Calculated properties

[DFT-HSE06] Hf2Sc3N4 [No. 166], -1% axial strain in the [0001] direction: near-Fermi-level density of states (DOS, window half-width ≈ 0.2 eV) = 0.246 states/eV per atom, strain energy = 1.260 meV atom⁻¹, uniaxial tensile stress (negative in compression) = -3.162 GPa
[GAM] CoCa8 [No. 225] (remark: doubtful): near-Fermi-level density of states (DOS, window half-width ≈ 0.2 eV) = 0.924 states/eV per atom
[LDA+SOC] BiIn4Au5 [No. 156]: near-Fermi-level density of states (DOS, window half-width ≈ 0.2 eV) = 0.395 states/eV per atom
[DFT-PBEsol] NiPt3Fe4 [No. 12]: near-Fermi-level density of states (DOS, window half-width ≈ 0.2 eV) = 0.660 states/eV per atom, spin polarisation in the vicinity of the Fermi level = -31.03 %, maximum atom-resolved spin moment = 2.836 μB
[DFT-r2SCAN] AlGa3NSb3 [No. 160], in the Ga3AlNAs3 lattice: near-Fermi-level density of states (DOS, window half-width ≈ 0.2 eV) = 0.119 states/eV per atom
[DFT-r2SCAN] Rb2WClI2Br3 [Fmm2], +1% uniaxial strain along [100]: near-Fermi-level density of states (DOS, window half-width ≈ 0.2 eV) = 1.171 states/eV per atom
[WC] Ag3Ti [No. 129]: near-Fermi-level density of states (DOS, window half-width ≈ 0.2 eV) = 0.356 states/eV per atom
[r2SCAN+rVV10] NiTe2 [R-3m]: near-Fermi-level density of states (DOS, window half-width ≈ 0.2 eV) = 0.574 states/eV per atom, mean Fermi speed = 4.672 10⁵ m/s